Formula, Space group, Functional, Remark, Maximum eigenvalue of the hole effective-mass tensor [mₑ]
tetragonal Mg₂₇Cd₈SnTe₃₆, P4̄m2, DFT (r2SCAN), or more, 50